{"compound": "niobium trialuminide", "space_group": "I4/mmm", "system": "one H atom captured by the Al monovacancy, most stable Al vacancy site, H with 2 Nb and 2 Al neighbors", "method": "r2SCAN", "shortest hydrogen-niobium distance [Å]": 2.05, "shortest hydrogen-aluminum distance [Å]": 2.28, "distance from H to the nearest ideal Al lattice site (vacant) [Å]": 1.08}